First-principles data

crystal  case  functional  remark  C_Q (e²qQ/h) of ¹¹⁵In [MHz]
non-crystalline InGaZnO4 formed by cooling at 270 kelvin per picosecond  In atom (bonded to 6 O at 2.10 to 2.45 Å), pristine, quenched model 6  HSE06 on r2SCAN geometries  such values missed their lab check, which had only other elements; a learned potential made the glass  -253